Computed values

HISS predicts that a two-dimensional crystal of SrGe2P2 (space group No. 166) (2-layer) (remark: doubtful: this k-mesh is coarse for a metal) has an ionization energy of 4.1 eV.
r2SCAN+rVV10 predicts that a (001)-oriented IrAsTe surface (space group No. 198) (d_slab = 15.4 Å) has an ionization energy of 5.1 eV.
HSE06 gives V_{Cu}^{0} in a sheet of CuGeO3 (30-atom simulation cell) (remark: not the ground state) an ionization energy of 7.9 eV.
HISS predicts that a two-dimensional crystal of CuSO4 (space group No. 11) (1 layer thick) (remark: not the ground state) has an ionization energy of 9.9 eV.
HSE06 predicts that a (11-20)-oriented In3Al2N2P3 surface (space group No. 160) (d_slab = 5.7 Å) has an ionization energy of 5.7 eV.
MS-B86bl predicts that a two-dimensional crystal of CaPS3 (space group No. 12) (2-layer) has an ionization energy of 6.9 eV.
LDA predicts that a (110)-oriented ordered Hg0.5Zn0.5Se surface (space group No. 122) (d_slab = 6.3 Å) has an ionization energy of 5.8 eV.
WC predicts that a (010)-oriented Pb3CdSnTe5 surface (space group No. 8) (d_slab = 9.0 Å) has an ionization energy of 4.7 eV.
vdW-DF3-opt2 predicts that a sheet of Tl2HfSe3 (space group P21/m) (2 layers) has an ionization energy of 4.1 eV.
HISS predicts that a (100)-oriented Cs3VO2S2 surface (space group No. 44) (d_slab = 16.3 Å) has an ionization energy of 4.9 eV.
r²SCAN predicts that a (110)-oriented SrSiAs2 surface (space group No. 122) (d_slab = 5.0 Å) has an ionization energy of 4.6 eV.
r²SCAN predicts that a (001)-oriented ordered Hf0.5Ti0.5S2 surface (space group No. 4) (d_slab = 12.2 Å) has an ionization energy of 5.6 eV.
HSE06 gives a (001)-oriented CrAsTe surface (space group No. 198) (d_slab = 6.3 Å) (remark: doubtful: the k-points may have missed a band edge, or a crossing of bands) an ionization energy of 5.3 eV.
r²SCAN gives a (100)-oriented α-YSF surface (d_slab = 14.9 Å) an ionization energy of 5.8 eV.
HISS predicts that a (001)-oriented SnGe2 surface (space group No. 141) (9.0 Å film with H-terminated surfaces) (remark: doubtful: this k-mesh is coarse for a metal) has an ionization energy of 5.1 eV.
r²SCAN gives a (11-20)-oriented SrTiSb2 surface (space group No. 166) (d_slab = 8.2 Å) an ionization energy of 3.7 eV.